First-principles data

Q: What does GGA-PBEsol give for Bi incorporated on the Au sublattice in Ba2AuS3 [C2/m] (1 out of 5)?
A: The a is 6.526 Å, the length of lattice vector b is 15.63 Å, the unit-cell parameter c is 4.226 Å, the average bond length at the dopant site (4 nearest neighbors) is 2.687 Å and the relative change in volume per atom is 1.363 %.